hexagonal AlBBaF<sub>2</sub>O<sub>3</sub> (space group #176) by r2SCAN meta-GGA → net moment 0.00 μB/atom
triclinic CsHTe·H<sub>2</sub>O (space group #1) by r2SCAN meta-GGA → energy of formation -0.84 eV/atom
MgPtSn (space group R-3m) by r2SCAN, for the best-conducting or the mean polarisation → energy of the lowest plasmon for the best-conducting or the mean polarisation 14.79 eV
tetragonal GaInTe<sub>4</sub>Tl<sub>2</sub> (space group #121) by r2SCAN+rVV10 → energy of formation -0.46 eV/atom
monoclinic CuP<sub>3</sub>Si<sub>2</sub> (space group #9) by HSE06+D3 → net moment 0.00 μB/atom
RuRhSb2 (space group P21/m), element: Sb by PBEsol, harmonic → lowest optical phonon at Γ (negative if imaginary) by PBEsol 83 cm⁻¹, highest phonon at Γ without the LO shift by PBEsol 245 cm⁻¹, lowest phonon among the waves that double the cell (negative if imaginary) by PBEsol 60 cm⁻¹, most imaginary phonon (negative, or 0 if there is none) by PBEsol 0 cm⁻¹, top of the phonon spectrum by PBEsol 254 cm⁻¹, mean phonon frequency by PBEsol 159 cm⁻¹
orthorhombic CdCu<sub>2</sub>HgIn<sub>2</sub> (space group #51) by a learned potential, at 300 K with vibrations, on a structure that the potential relaxed and DFT didn't → volume at 300 K with vibrations by a learned potential 20.36 Å³ per atom
rhombohedral B<sub>2</sub>Na<sub>2</sub>O<sub>6</sub>Ti (space group #148) by r2SCAN meta-GGA → energy of formation -2.69 eV/atom
SrCaPt (space group F-43m) by GGA-PBEsol → energy of formation -0.63 eV/atom
trigonal BiHI<sub>2</sub>La (space group #164) by r2SCAN meta-GGA → net moment 0.00 μB/atom
orthorhombic Ba<sub>2</sub>O<sub>4</sub>Ti (space group #63) by HSE06 hybrid DFT → theoretical band gap 3.46 eV
Ag3TeI (space group Pc) by r2SCAN with spin-orbit coupling → Rashba coefficient of the valence edge in r2SCAN 1.29 eV Å, valley splitting of the valence edge in r2SCAN 0.000 meV
monoclinic AlMgN<sub>3</sub>Si (space group #4) by GGA-PBEsol → density 3.17 g/cm³
orthorhombic AgSr (space group #63) by GGA-PBEsol → resistivity at 300 K of a square wire 8 nm wide 16.8 μΩ cm
orthorhombic Ge<sub>2</sub>Os<sub>2</sub>Sn (space group #60) by r2SCAN+rVV10 → density 12.99 g/cm³, energy above competing phases 93 meV/atom, cohesive energy 5.71 eV/atom
ZrTaN2 (space group R-3m) by r2SCAN meta-GGA → volume 11.3 Å³/atom
cubic perovskite BaNbO3 (space group Pm-3m) by r2SCAN meta-GGA → plasma energy in r2SCAN 4.67 eV, resistivity at 300 K of a square wire 8 nm wide in r2SCAN 20.6 μΩ cm, phonon-limited resistivity at 77 K by Ziman's formula in r2SCAN 0.51 μΩ cm, rise of the phonon-limited resistivity with temperature at 300 K in r2SCAN 0.50 % per K, Drude lifetime of the electrons at 300 K in r2SCAN 22.6 fs, ratio of the highest to the lowest resistivity by direction in r2SCAN 1
tetragonal O<sub>2</sub>PrSmTe (space group #129) by r2SCAN meta-GGA (remark: 4f levels left out) → theoretical least direct gap 2.50 eV
tetragonal CaPd<sub>2</sub>Ti (space group #123) by anisotropic Eliashberg theory in r2SCAN → superconducting temperature by anisotropic Eliashberg theory in r2SCAN 0.0 K
NaAlSeS (space group Pna21), temperature: 300 by r2SCAN meta-GGA → lattice thermal conductivity in its best direction at 300 K by the Boltzmann equation in r2SCAN 1.60 W/(m K), mean lattice thermal conductivity with one isotope of each element at 300 K by the Boltzmann equation in r2SCAN 1.23 W/(m K), share of the heat-carrying phonons' scattering that is by four-phonon collisions at 300 K by the Boltzmann equation in r2SCAN 28 %, free path beyond which half of the heat is carried at 300 K by the Boltzmann equation in r2SCAN 19.3 nm
monoclinic O<sub>2</sub>Sb<sub>2</sub>Se<sub>3</sub>Sr<sub>2</sub> (space group #15), gap: HSE06, wavelength: 589, thickness: 500 by an independent-particle absorption spectrum with spin-orbit coupling (r2SCAN, with HSE06's shift) → theoretical height of the onset of absorption above the band gap with spin-orbit coupling 0.06 eV, refractive index at 589 nm with spin-orbit coupling 4.02, birefringence at 589 nm with spin-orbit coupling 2.411
monoclinic AlNbO4 (space group C2/m) by HSE06 hybrid DFT → theoretical band gap 4.67 eV
monoclinic BiBrS (space group #12) by r2SCAN+rVV10 → lowest optical vibration at Γ 42 cm⁻¹, highest vibration at Γ, with the longitudinal shift 305 cm⁻¹, mean frequency of the polar vibrations 57 cm⁻¹
orthorhombic AlHf<sub>3</sub>N (space group #63) by r2SCAN+rVV10, from the optical spectrum → plasma energy of the free electrons 3.98 eV
tetragonal AlZn (space group #123) by r2SCAN meta-GGA → density 5.01 g/cm³, energy above competing phases 45 meV/atom, cohesive energy 2.49 eV/atom, states at Fermi level 0.30 per eV per atom
tetragonal Ga<sub>2</sub>Li<sub>2</sub>MgZn (space group #141) by r2SCAN meta-GGA → volume 15.6 Å³/atom
BaZnAsH (space group P4/nmm) by r2SCAN with independent particles and r2SCAN's gap → electronic permittivity by independent particles 8.66, spread of the onset of absorption between polarisations 0.16 eV
orthorhombic BaGe<sub>6</sub> (space group #63) by r2SCAN meta-GGA → share of sunlight that a flat surface absorbs 46 %, plasmonic quality −ε1/ε2 at 555 nm 0.00, reflectance at 555 nm 53 %, transmittance of daylight through a film 10 nm thick 17 %, contrast of the reflectance between polarisations at 555 nm 10 points, ratio of the second-greatest to the greatest of the three principal plasma energies 0.25
cubic Cl<sub>6</sub>CuRb<sub>2</sub>Sb (space group #225) by r2SCAN+rVV10 → volume 26.6 Å³/atom
Si2SeS3 (space group P2221) by vdW-DF-cx → energy of formation -0.59 eV/atom
tetragonal NiPtZn<sub>2</sub> (space group #139) by r2SCAN meta-GGA → net moment 0.00 μB/atom
tetragonal BaBiPo<sub>8</sub> (space group #107) by r2SCAN+rVV10 → energy of formation -0.32 eV/atom